First-principles data

crystal	space group	system	theory	result	measured
MnI₂	-	free-standing 2D crystal, uniaxial ε = +2% along the shortest lattice translation	PBEsol	lattice constant a 4.125 Å; lattice constant b 6.999 Å; mean distance to the nearest neighbour 2.853 Å; height between the outermost atoms 3.239 Å; shortest distance from I to its first shell of neighbours 2.853 Å; longest distance from I to its first shell of neighbours 2.864 Å	-
NbWTe4	P-6m2	-1% uniaxial strain along [1-100]	rev-vdW-DF2	lattice constant a 3.576 Å; lattice constant c 13.93 Å; density 8.418 g/cm³; mean distance to the nearest neighbour 2.763 Å; shortest distance from Te to its first shell of neighbours 2.740 Å; longest distance from Te to its first shell of neighbours 2.794 Å	-
LaYRu₆Si₄	Pmmm	(010)-plane biaxial strain: -2%	PBEsol	lattice constant a 3.549 Å; lattice constant b 5.649 Å; lattice constant c 9.389 Å; density 8.351 g/cm³; mean distance to the nearest neighbour 2.504 Å; shortest distance from Si to its first shell of neighbours 2.366 Å	-
HfZr₂Ti₂N₅	C2/m	(001)-plane biaxial strain: +2%	PBE	lattice constant a 10.16 Å; lattice constant b 4.564 Å; lattice constant c 7.062 Å; density 7.646 g/cm³; mean distance to the nearest neighbour 2.193 Å; shortest distance from N to its first shell of neighbours 2.159 Å	-
TaNb2CN2	Immm	+0.5% uniaxial strain along [010]	PBEsol	lattice constant a 3.116 Å; lattice constant b 4.420 Å; lattice constant c 9.343 Å; density 10.50 g/cm³; mean distance to the nearest neighbour 2.178 Å; shortest distance from C to its first shell of neighbours 2.166 Å	-
MgZnSn2O6	R3	+2.4% biaxial strain in the (0001) plane	PBEsol	lattice constant a 5.418 Å; lattice constant c 13.83 Å; density 5.993 g/cm³; mean distance to the nearest neighbour 2.061 Å; shortest distance from Zn to its first shell of neighbours 2.056 Å; longest distance from Zn to its first shell of neighbours 2.056 Å	-
Li₂FeP₂S₆	P312	-	PBEsol	lattice constant a 5.929 Å; lattice constant c 6.465 Å; density 2.734 g/cm³; mean distance to the nearest neighbour 2.181 Å	-
Ti3SiO8	C2/m	+2% biaxial strain in the (001) plane	PBEsol	lattice constant a 9.115 Å; lattice constant b 5.898 Å; lattice constant c 4.404 Å; density 4.204 g/cm³; mean distance to the nearest neighbour 1.864 Å; shortest distance from O to its first shell of neighbours 1.806 Å	-
Mo₃P	I-42m	(001)-plane biaxial strain: -3.6%	r²SCAN	lattice constant a 9.452 Å; lattice constant c 5.003 Å; density 9.476 g/cm³; mean distance to the nearest neighbour 2.411 Å; shortest distance from P to its first shell of neighbours 2.383 Å; longest distance from P to its first shell of neighbours 2.572 Å	unstrained Mo3P (α-V3S type, I-42m): a = 9.794, c = 4.827 Å, density 9.07 g/cm³ (298 K)
TaNbC₂	P4/mmm	-	PBEsol	lattice constant a 3.142 Å; lattice constant c 4.442 Å; density 11.28 g/cm³; mean distance to the nearest neighbour 2.221 Å; shortest distance from C to its first shell of neighbours 2.221 Å; longest distance from C to its first shell of neighbours 2.222 Å	-
PbZrO2Se	P4/mmm	at 7.5 GPa	PBEsol	lattice constant a 4.083 Å; lattice constant c 5.243 Å; density 7.779 g/cm³; mean distance to the nearest neighbour 2.326 Å; shortest distance from Se to its first shell of neighbours 2.621 Å; longest distance from Se to its first shell of neighbours 2.887 Å	-
W3Mo5N8	Cm	+1% biaxial strain in the (001) plane	PBEsol	lattice constant a 9.948 Å; lattice constant b 5.732 Å; lattice constant c 5.627 Å; density 11.83 g/cm³; mean distance to the nearest neighbour 2.146 Å; shortest distance from W to its first shell of neighbours 2.110 Å	-
Hf₂ZrMoN₄	P4mm	-	PBE	lattice constant a 3.186 Å; lattice constant c 9.034 Å; density 10.87 g/cm³; mean distance to the nearest neighbour 2.199 Å	-
Ge₂PbC₃	P3m1	under uniaxial strain of -1.5% in the [0001] direction	r²SCAN	lattice constant a 3.403 Å; lattice constant c 8.538 Å; density 7.534 g/cm³; mean distance to the nearest neighbour 1.906 Å; shortest distance from Ge to its first shell of neighbours 2.056 Å; longest distance from Ge to its first shell of neighbours 2.082 Å	-
SmMn4Cu5Si4	I4/mcm	-	PBE	lattice constant a 7.956 Å; lattice constant c 12.03 Å	-
GaAlBi₂	P3m1	under uniaxial strain of -4.5% in the [0001] direction	PBEsol	lattice constant a 4.519 Å; lattice constant c 7.031 Å; density 6.875 g/cm³; mean distance to the nearest neighbour 2.705 Å; shortest distance from Ga to its first shell of neighbours 2.698 Å; longest distance from Ga to its first shell of neighbours 2.734 Å	-